rhombohedral Mo2Ru3 [R-3m, #166], biaxially strained by -2% in the (10-10) plane | SevenNet-0 (machine-learned potential) | elastic strain energy: 6.007 meV/atom | mean in-plane stress σ_∥ (positive = tensile): -4.917 GPa
PbCd3Se4 [Cm] | PET-OMat-S+D3(BJ) (machine-learned potential) | atomic volume: 28.8 Å^3/atom
HfZr2Ti3N6 [C2/m] | r2SCAN | atomic volume: 10.8 Å^3/atom
Ag4SbAs [P4mm], -3% uniaxial strain along [100] | PET-OMat-S (machine-learned potential) | elastic strain energy: 1.892 meV/atom | uniaxial stress (tension positive): -0.936 GPa